We ran BEEF-vdW on A15 V₃Pd and found that its density of states within about 0.2 eV of the Fermi level is 1.648 states/eV per atom.

When Co₂NiAl₃ (space group P4/mmm) is calculated with rSCAN, the density of states within about 0.2 eV of the Fermi level is 0.563 states/eV per atom.

We ran LDA on Zr₃Se₄Te₂ (space group C2/m) and found that its density of states within about 0.2 eV of the Fermi level is 0.145 states/eV per atom.

We ran optB88-vdW on Ag₂AuSn₄ (space group C2/m) and found that its density of states within about 0.2 eV of the Fermi level is 0.435 states/eV per atom.

When Nb₆AlGa (space group Pm3̄) is calculated with LDA, the density of states within about 0.2 eV of the Fermi level is 1.451 states/eV per atom.

When In2Al2NAs3 (space group Pmm2) (+2% uniaxial strain along [001]) is calculated with GGA-PBEsol, the density of states within about 0.2 eV of the Fermi level is 0.040 states/eV per atom, the energy relative to the unstrained cell is 1.427 meV/atom and the uniaxial stress, positive in tension is 1.091 GPa.

We ran LDA on Na₂AgAuTe₂ (space group P6̄m2) and found that its density of states within about 0.2 eV of the Fermi level is 0.028 states/eV per atom.

We ran r²SCAN on FeCoAl (space group I4mm) (in the FeCoGa lattice) and found that its density of states within about 0.2 eV of the Fermi level is 0.502 states/eV per atom, its mean Fermi velocity is 4.748 10⁵ m/s, its spin polarisation near the Fermi level is -39.84 % and its largest spin moment on one atom is 2.790 μB.

We ran mBEEF on HfRuSi (space group P6̄2m) and found that its density of states within about 0.2 eV of the Fermi level is 0.401 states/eV per atom.

We ran LDA on AlSe (space group Fm3̄m) and found that its density of states within about 0.2 eV of the Fermi level is 0.440 states/eV per atom and its mean Fermi velocity is 8.734 10⁵ m/s.

We ran GGA-PBEsol on Pd₂CuIn (space group P4/mmm) and found that its density of states within about 0.2 eV of the Fermi level is 0.221 states/eV per atom, its mean Fermi velocity is 6.492 10⁵ m/s, its shear modulus (Hill average) is 63.65 GPa, its Young's modulus (Hill average) is 168.9 GPa, its elastic constant C11 is 221.5 GPa and its elastic constant C12 is 126.4 GPa.

When Mg₃Pd₄Al (space group I4/mmm) is calculated with BLYP, the density of states within about 0.2 eV of the Fermi level is 0.371 states/eV per atom.

When RuNiCu (space group Imm2) (at a pressure of 2.5 GPa) is calculated with SCAN, the density of states within about 0.2 eV of the Fermi level is 1.322 states/eV per atom and the mean Fermi velocity is 2.234 10⁵ m/s.

We ran r²SCAN on 2H-VS2 (space group P63/mmc) and found that its density of states within about 0.2 eV of the Fermi level is 0.089 states/eV per atom, its spin polarisation near the Fermi level is -43.25 % and its largest spin moment on one atom is 1.007 μB.

When CaLa₂Ag₆ (space group P6/mmm) (-2.4% uniaxial deformation along [112̄0]) is calculated with r2SCAN+SOC, the density of states within about 0.2 eV of the Fermi level is 0.683 states/eV per atom.

We ran GGA-PBEsol on RuCoSi (space group P4/nmm) and found that its density of states within about 0.2 eV of the Fermi level is 1.264 states/eV per atom, its spin polarisation near the Fermi level is -2.50 % and its largest spin moment on one atom is 0.274 μB.

When Zr₅Au₄Co (space group P4/mmm) is calculated with GGA-PBEsol (remark: doubtful), the density of states within about 0.2 eV of the Fermi level is 1.023 states/eV per atom and the largest spin moment on one atom is 0.678 μB.

We ran GGA-PBEsol on PtAgSn₆ (space group R3̄) and found that its density of states within about 0.2 eV of the Fermi level is 0.447 states/eV per atom.

When Au4AgGa (space group Cmmm) is calculated with HSE (remark: doubtful: the k-mesh, or the interpolation on it, may be too coarse), the density of states within about 0.2 eV of the Fermi level is 0.227 states/eV per atom.

We ran WC on TaMnGe (space group P6̄2m) and found that its density of states within about 0.2 eV of the Fermi level is 0.582 states/eV per atom, its spin polarisation near the Fermi level is 34.32 % and its largest spin moment on one atom is 0.708 μB.

We ran r²SCAN on Ga4NAs2P (space group R3m) (at 7.5 GPa) and found that its density of states within about 0.2 eV of the Fermi level is 0.050 states/eV per atom.

When Mn2Ni4PtPd (space group Pmmm) (+0.75% biaxial strain in the (001) plane) is calculated with GGA-PBEsol, the density of states within about 0.2 eV of the Fermi level is 1.013 states/eV per atom, the spin polarisation near the Fermi level is 12.34 %, the largest spin moment on one atom is 3.356 μB, the energy relative to the unstrained cell is 0.985 meV/atom and the mean in-plane stress, positive in tension is 1.885 GPa.

When Ag₅Si₃ (space group C2/m) is calculated with GGA-PBEsol, the density of states within about 0.2 eV of the Fermi level is 0.316 states/eV per atom.

When TiPdAu₆ (space group C2/m) (+2% uniaxial deformation along [100]) is calculated with MGGAC, the density of states within about 0.2 eV of the Fermi level is 0.568 states/eV per atom.